First-principles data

Formula  Case  Theory  Remark  Result
outward carbon transport at the (111)-oriented iridium surface  1.7 C/nm², most stable site at 2.15–4.3 Å depth → most stable site at depth ≤ 2.15 Å  rev-vdW-DF2 + harmonic transition-state theory  -  log10 k (k in s⁻¹) at 200 °C -12.0; log10 k (k in s⁻¹) at 300 °C -7.6; log10 k (k in s⁻¹) at 400 °C -4.6
outward diffusion of F at the Al/Ir-terminated IrAl(110) surface  2.0 F atoms/nm², from its most stable site 2.15 to 4.3 Å deep to that up to 2.15 Å deep  BEEF-vdW + harmonic transition-state theory on rescaled rev-vdW-DF2 geometries and vibrations  not checked against measurements; almost no barrier, so only a formal rate  log10 k (k in s⁻¹) at 200 °C 12.4; log10 k (k in s⁻¹) at 300 °C 12.5; log10 k (k in s⁻¹) at 400 °C 12.5
the gas-phase reaction SiH3OCH3 → SiHOCH3 + H2  -  transition-state theory on ωB97M(2)//PBE0-D3(BJ) with Lindemann falloff  the same calculation in ωB97M-V missed its lab check on main-group rates  log10(k/s⁻¹) at 300 °C and 100 Pa N2 -11.7
outward nitrogen transport at the (111)-oriented rhodium surface  most weakly bound atom of a 5.3 atoms/nm² N adlayer (3 per cell), the rest remaining adsorbed, from its most stable site at a depth of 2.15–4.3 Å to its most stable subsurface site within 2.15 Å of the surface  BEEF-vdW + harmonic transition-state theory on rescaled rev-vdW-DF2 geometries and vibrations  not checked against measurements  log10 k (k in s⁻¹) at 200 °C -2.3; log10 k (k in s⁻¹) at 300 °C 0.3; log10 k (k in s⁻¹) at 400 °C 2.2